formula, symmetry, case, theory, calculated E_gap [eV]
TaPd₂, Immm, -, HISS, 0.0
Cs₂CaCdI₆, P-3m1, "(10-10) facet, 7.1 Å thick layer", PBEsol+D3(BJ), 2.7
FeCo₈, C2/m, -, DFT-PBEsol, 0.0
ScTi₂Zn₆, P6/mmm, -, r²SCAN+rVV10, 0.0